## (100) alpha-tungsten trioxide surface (P4/ncc, tetragonal), 13.2 Å thick film
LDA results
remark: doubtful: it includes the strain energy of another functional's geometry
surface energy: 1.20 J/m²